| Formula | Space group | System | Theory | Remark | Percentage of ballistic conductance due to states more than 75% localized within 5 Å of the surface [%] |
|---|---|---|---|---|---|
| NbAs | No. 109 | free-standing 2.95 nm thick (001) film, 20 atomic planes, asymmetric termination (top: Nb), 300 K, I ∥ in-plane <100> axis of higher conductance, from atomic-sphere weights | r2SCAN | magnetic here, unlike the bulk, perhaps spuriously | 41 |
| CuAl2 | No. 140 | free-standing 3.11 nm thick (110) film, ordered oxygen adsorption at 4.9 atoms/nm² on the upper face of a slab of 29 atomic planes, each side ending in Al initially 1.35 Å from the Al plane beneath, conduction along [001] at 300 K, decomposed by atomic-sphere weights | r2SCAN | - | 1 |